{"formula": "Zr₄NbC₅ (101)", "sg": "I4/mmm", "case": "outermost layer half a layer of Zr, subsurface C, Zr, C, Zr, C and Zr", "xc": "r2SCAN", "workfunction [eV]": 3.1}